DFT results

| formula | space group | case | method | remark | result |
|---|---|---|---|---|---|
| HCHO* dissociation to CH2* and O* on the PhEt-covered Mo(110) surface (1.7 PhEt/nm²) | - | 1.75 nm² cell, PhEt: ethylbenzene | rev-vdW-DF2 | the search may have missed a lower arrangement of the layer | d_TS(C-O), breaking bond 1.89 angstrom; abs(ν_imag) at the TS, rigid slab 498 cm-1; Q_ads^TS (Bader, net) -1.31 e; ZPE difference between transition state and initial state -0.07 eV |
| bilayer of α-In2Se3-type Ga2Te3 (fourfold side up) on α-In2Se3-type Ga2Te3 (fourfold side down) sliding from AbBcA BcAaB to AbBcA CaBbC stacking | - | sites lettered from the bottom, anions in capitals | rev-vdW-DF2 | not checked against measurements; a layer's own planes slip at some shifts, so it may keep its form only by symmetry | lattice constant a (taken from the isolated layer and kept fixed) 4.119 angstrom |
| amorphous Si3N4 with 4.3 F and 4.3 NH per nm² | - | surface N atom (bonded to H and 2 Si, and to Al of the adsorbate; 0.8 Å below the adsorbate-free surface's top heavy atom) beside intact adsorbed AlCl3, coverage 0.86 per nm² | r²SCAN ΔSCF on r²SCAN+rVV10 geometries | its lab check passed, but had no case like this; one small patch, and a learned potential made the glass; the surface is metastable, as it has a lower form | E_B(N 1s) (adsorbate-free surface E_vac = 0, calibrated to one experimental line) 403.95 eV; binding energy offset of the nitrogen 1s photoemission peak from the substrate's own peak 1.13 eV; initial-state N 1s chemical shift referenced to the substrate signal 0.87 eV; relaxation contribution to the N 1s chemical shift with respect to the substrate peak 0.26 eV |
| alpha-quartz germanium(IV) oxide | P3121 | Pd atom occupying a Ge lattice site | hybrid DFT (HSE06) | less sure for a partly filled d or f shell; the host's gap may be too narrow | charge-state transition level (0/-) referenced to the VBM 2.93 eV; charge-state transition level (0/-) under the CBM 2.66 eV; charge-state transition level (-/2-) referenced to the VBM 4.65 eV; charge-state transition level (-/2-) under the CBM 0.94 eV |
| wurtzite gallium mononitride | - | Mg-Ca pair (Mg_Ga–Ca_Ga), charge -1, spin 1/2, about Cs symmetry, nucleus: Ga with 4 N at 1.94 to 1.95 Å, 3.35 Å from the atom with the most spin | hybrid DFT (HSE06) | the isotropic part lacks core polarization | isotropic hyperfine parameter a(⁶⁹Ga) -8.88 MHz; b(⁶⁹Ga) (axial hf term, A∥ = a + 2b) 0.52 MHz |
| rutile SnO2(110) fluorinated to a coverage of 9.3 F atoms/nm² | - | reaction Sn* + 4 F* + SiI4(g) → Sn vacancy + SnF3I(g) + SiFI3(g) at a top Sn atom (originally bonded to 5 O and 1 F), 1.29 nm² cell | HSE06-D3(BJ)//r²SCAN+rVV10 | r2SCAN+rVV10 missed its lab check on which materials etch; sensitive to the slab's thickness | ΔE_overall per atom removed 4.50 eV |
| β-Ga2O3 | C2/m | S on O's site next to a vacancy of Ga, charge 0, spin 1/2, on the Ga site with 4 O at a mean 1.84 Å and the O site with 3 Ga at a mean 1.87 Å, about C1 symmetry, nucleus: Ga with 6 O at 1.93 to 2.05 Å, 3.08 Å from the atom with the most spin | PBEsol on HSE06 geometries | a lower, rearranged state exists; the isotropic part lacks core polarization | isotropic hyperfine parameter a(⁶⁹Ga) 53.2 MHz; b(⁶⁹Ga) (axial hf term, A∥ = a + 2b) 2.51 MHz |
| transition state of the gas-phase ligand exchange V(N(CH3)2)4 + AlH3 → VH(N(CH3)2)3 + AlH2(N(CH3)2) | - | doublet path, step 1 of 2 | ωB97X-D3(BJ) | - | absolute value of the imaginary frequency 101 cm-1; net Hirshfeld charge on the first reactant moiety 0.10 e; α minus β electron population on the first reactant's atoms 1.00 |